First-principles data

Q: What does r²SCAN give for the (101) GeIr3 surface (space group I4/mcm) (6.6 Å film)?
A: The surface energy is 2.1 J/m2.

Task: estimate the PET-MAD-S 1.6 (machine-learned potential) result for InGa5Sb3BiAs2 (space group Pm).
Answer: bulk modulus 49 GPa

Q: What does GGA-PBEsol give for substitutional Te on the Si site (TeSi) in Ba3SiO5 (tribarium silicate) (space group I4/mcm) (1 in 4)?
A: The substitution energy is 6.9 eV.

Task: estimate the HSE result for BrCaI2K (space group P21/m).
Answer: computed smallest direct gap 5.149 eV

Task: estimate the r²SCAN result for Bi3O6Sc (space group R-3).
Answer: formation energy -1.9 eV/atom

Task: estimate the PBEsol+D3(BJ) result for substitutional P on the O site (PO) in Li2O (lithia) (space group Pnma) (1 in 16).
Answer: net spin moment of the cell 1 μB and largest spin moment on one atom 0.250 μB

Task: estimate the r²SCAN+D4+SOC result for As2BRb3 (space group C2/c) (remark: doubtful: it includes the strain energy of another functional's geometry).
Answer: formation energy -0.5 eV/atom

Q: What does PET-OMAD-S (machine-learned potential) give for Al3As4GaIn2Sb2 (space group P1)?
A: The longitudinal speed of sound in a polycrystal is 4.406 km/s, the transverse speed of sound in a polycrystal is 2.430 km/s and the elastic Debye temperature is 270.6 K.